{"formula": "trigonal Ge3Te2Se", "sg": "P3m1", "case": "temperature: 900, bands: hse06, carriers: electrons, doping: 19", "xc": "AMSET without the carriers' screening of phonons (r2SCAN's bands fitted to HSE06's, with spin-orbit coupling)", "share of polar phonons in the pure crystal's scattering of electrons at 900 K [%]": 71, "rate at which polar phonons scatter electrons in the pure crystal at 900 K [per ps]": 52.8, "Seebeck coefficient with 10¹⁹ electrons per cm³ at 900 K by AMSET [μV/K]": -367}